First-principles data

r2SCAN meta-GGA predicts that NbTiHf2O (space group P4/mmm, #123) has a mean imaginary part of the interband dielectric function from 800 to 2500 nm of 39. r2SCAN meta-GGA gives Pd5ScSe (space group P4/mmm, #123) a mean imaginary part of the interband dielectric function from 800 to 2500 nm of 29. r2SCAN meta-GGA gives La3Cu4P4 (space group Immm) a mean imaginary part of the interband dielectric function from 800 to 2500 nm of 21. r2SCAN meta-GGA predicts that In3Pd12Ge (space group P4/mmm, #123) has a mean imaginary part of the interband dielectric function from 800 to 2500 nm of 34. r2SCAN+rVV10 predicts that TaSnTe2 (space group P-6m2, #187) has a mean imaginary part of the interband dielectric function from 800 to 2500 nm of 15. r2SCAN meta-GGA gives Ir2HfSi2 (space group P4/nmm, #129) a mean imaginary part of the interband dielectric function from 800 to 2500 nm of 24. r2SCAN meta-GGA gives Hf2TiIr3 (space group Immm) a mean imaginary part of the interband dielectric function from 800 to 2500 nm of 30. r2SCAN meta-GGA predicts that Nb3C2 (space group Fddd, #70) has a mean imaginary part of the interband dielectric function from 800 to 2500 nm of 35. r2SCAN meta-GGA gives Ag9Au2Sn (space group P4/mmm) a mean imaginary part of the interband dielectric function from 800 to 2500 nm of 31. r2SCAN meta-GGA predicts that AlPd6La2 (space group R-3m, #166) has a mean imaginary part of the interband dielectric function from 800 to 2500 nm of 18. r2SCAN meta-GGA gives Sr5Al9 (space group R-3m) a mean imaginary part of the interband dielectric function from 800 to 2500 nm of 34. r2SCAN meta-GGA gives AlTaGe (space group F222, #22) a mean imaginary part of the interband dielectric function from 800 to 2500 nm of 19. r2SCAN meta-GGA gives AlPdNi6 (space group P4/mmm, #123) a mean imaginary part of the interband dielectric function from 800 to 2500 nm of 44. r2SCAN meta-GGA gives Al5Ir6Zr (space group Cmmm, #65) a mean imaginary part of the interband dielectric function from 800 to 2500 nm of 26. r2SCAN meta-GGA gives Ga2MoZr2 (space group P4/mbm, #127) a mean imaginary part of the interband dielectric function from 800 to 2500 nm of 27. r2SCAN meta-GGA gives GaSc6Sb2 (space group P-62m, #189) a mean imaginary part of the interband dielectric function from 800 to 2500 nm of 19. r2SCAN meta-GGA predicts that YMg4Ga2 (space group P42/mnm) has a mean imaginary part of the interband dielectric function from 800 to 2500 nm of 39. r2SCAN meta-GGA predicts that Sn2AgMgSr (space group I-4m2, #119) has a mean imaginary part of the interband dielectric function from 800 to 2500 nm of 11. r2SCAN meta-GGA gives Co3MnTi2 (space group Cmmm, #65) a mean imaginary part of the interband dielectric function from 800 to 2500 nm of 18. r2SCAN meta-GGA predicts that Ca2Pd3 (space group Immm) has a mean imaginary part of the interband dielectric function from 800 to 2500 nm of 23. r2SCAN meta-GGA predicts that SnV2Nb (space group P4/mmm, #123) has a mean imaginary part of the interband dielectric function from 800 to 2500 nm of 29. r2SCAN meta-GGA gives MgLaGe2 (space group I4_1/amd, #141) a mean imaginary part of the interband dielectric function from 800 to 2500 nm of 30. r2SCAN meta-GGA gives NiCoFe2N (space group P4/mmm, #123) a mean imaginary part of the interband dielectric function from 800 to 2500 nm of 29. r2SCAN meta-GGA gives ScCoIrB2 (space group I-4m2) a mean imaginary part of the interband dielectric function from 800 to 2500 nm of 23. r2SCAN meta-GGA gives YHf3Pd12 (space group P4/mmm) a mean imaginary part of the interband dielectric function from 800 to 2500 nm of 6.1. r2SCAN meta-GGA predicts that CuPtRhHf (space group Pmmm, #47) has a mean imaginary part of the interband dielectric function from 800 to 2500 nm of 14. r2SCAN meta-GGA predicts that ZnAu6Sr2Ge (space group C2/m, #12) has a mean imaginary part of the interband dielectric function from 800 to 2500 nm of 43. r2SCAN meta-GGA predicts that AuFeV (space group I4mm, #107) has a mean imaginary part of the interband dielectric function from 800 to 2500 nm of 29. r2SCAN meta-GGA predicts that ZnRu6Nb5 (space group Cmmm, #65) has a mean imaginary part of the interband dielectric function from 800 to 2500 nm of 41. r2SCAN meta-GGA gives HfSrAs2 (space group R-3m, #166) a mean imaginary part of the interband dielectric function from 800 to 2500 nm of 8.2. r2SCAN meta-GGA gives Ga2Ir4FeMn (space group P4/mmm, #123) a mean imaginary part of the interband dielectric function from 800 to 2500 nm of 17. r2SCAN meta-GGA predicts that ScHfRu2 (space group P4/mmm) has a mean imaginary part of the interband dielectric function from 800 to 2500 nm of 8.0.